* NaClF (space group I4/mmm): DFT-HSE06 calculated smallest direct gap 3.857 eV, hole mass (harmonic mean over directions) 1.716 m_e
* CuGaSi2O6 (space group R3), (0001) in-plane biaxial strain of -2%: DFT-HSE06 calculated smallest direct gap 2.806 eV, energy relative to the unstrained cell 13.08 meV/atom, mean in-plane stress, positive in tension -11.62 GPa
* palmierite-type strontium orthovanadate, (10-10) in-plane biaxial strain of -1%: DFT-HSE06 calculated smallest direct gap 5.564 eV, energy relative to the unstrained cell 1.721 meV/atom, mean in-plane stress, positive in tension -1.809 GPa; vs lab value: unstrained Sr3V2O8 (rhombohedral, R-3m): optical gap = 3.85 eV (fundamental absorption boundary, optical absorption)
* Li4CdN2 (space group C2/m), +2.4% biaxial strain in the (0001) plane, other dimensions held: PBE0-1/3 calculated smallest direct gap 3.705 eV, median energy of the optical transitions 6.553 eV
* C5H5Br2N (space group Pca2_1), at 1.5 GPa: GW (G0W0@r2SCAN) calculated smallest direct gap 4.952 eV
* Hf3ZrSe8 (space group R-3m): r2SCAN+D3(BJ) calculated smallest direct gap 0.646 eV
* AuCoO2 (space group P6_3/mmc), ε_[0001] = -2.25%, uniaxial: MS-PBEl calculated smallest direct gap 1.219 eV
* K2GeCl6 (space group I4/m): TPSSh calculated smallest direct gap 3.064 eV
* Cs2NaLi2Br5 (space group P1), ε_[100] = +3%, uniaxial: PBEsol+D3 calculated smallest direct gap 4.174 eV
* Sn2CdO2I2 (space group C2/m), using the Pb2CdO2I2 cell parameters: r2SCAN+rVV10 calculated smallest direct gap 2.029 eV
* C6Cl2N2S4 (space group P2_1/c), at 6 GPa: r2SCAN+D3(BJ) calculated smallest direct gap 0.720 eV
* Sn2Sb2Te5 (space group P-3m1): DFT-HSE06 calculated smallest direct gap 0.493 eV
* calcium tungsten oxide (CaWO4) (space group R-3m): M06-SX calculated smallest direct gap 4.390 eV
* ordered Rb0.8Cs0.2H (space group R-3m): PBEsol+D3 calculated smallest direct gap 2.542 eV
* C6H4N2Se (space group P21/c), at 6 GPa: HSE06+D3(BJ) calculated smallest direct gap 3.778 eV
* SrCa2PbTe4 (space group P2/m): DFT-HSE06 calculated smallest direct gap 2.744 eV